tetragonal BaAgCuSiSe₄ (I4̄, tetragonal) / r2SCAN / modulus of rigidity: 15 GPa / modulus of elasticity: 41 GPa
ThTaMoO6 (Pc) / r2SCAN+U+rVV10 / E_form: -3.08 eV/atom